First-principles data

| Formula | Space group | System | Method | Maximum p-type thermoelectric figure of merit at 300 K (assumed κ_L) |
|---|---|---|---|---|
| trigonal ScAgSe2 | P-3m1 | temperature: 300, carriers: holes, doping: 19 | r2SCAN meta-GGA | 0.17 |